DFT results

Li2BiNbO6 (space group R-3), on the lattice of Li2TaNbO6 by PBEsol => calculated band gap 1.78 eV
cubic SrBF₄I (space group F-43m) by revPBE => calculated band gap 4.39 eV
trigonal CsSbP₂O₈ (space group P-3), +1.6% uniaxial strain along [0001] by HSE06@PBE => calculated band gap 5.10 eV
monoclinic GeSi₅N₈ (space group Pm), +1% uniaxial strain along [100] by HSE06@PBE => calculated band gap 5.43 eV